Calculated properties

Compound & Space group & System & Theory & Remark & Highest optical phonon frequency at Γ [cm-1] \\
\hline
Hf$_{2}$TiN & Cmmm & - & GGA-PBEsol & without LO-TO splitting & 675 \\
CoAuSn$_{2}$ & P$\bar{3}$m1 & - & MACE-MPA-0 (machine-learned potential) & without LO-TO splitting & 197 \\
Ba$_{3}$PtO$_{4}$ & I4/mmm & - & optB88-vdW & without LO-TO splitting & 602 \\
MgBi$_{4}$O$_{8}$ & P$\bar{1}$ & (001)-plane biaxial strain: -1% & PET-OMAD-S+D3(BJ) (machine-learned potential) & without LO-TO splitting & 557 \\
NaAg4Br5 & I4/mmm & +1.6% biaxial strain in the (001) plane & HSE & without LO-TO splitting & 162 \\
Sc$_{2}$ZnAl$_{3}$ & R$\bar{3}$m & - & MACE-MPA-0 (machine-learned potential) & without LO-TO splitting & 397 \\
Fe3GaAl2 & P4/mmm & - & HSE03 & doubtful: it relaxed to a cell whose proportions differ from the given one's by over 8%; without LO-TO splitting & 325 \\
Ga$_{4}$N$_{3}$Sb & P3m1 & in the unit cell of Ga$_{4}$N$_{3}$As & r²SCAN & without LO-TO splitting & 682 \\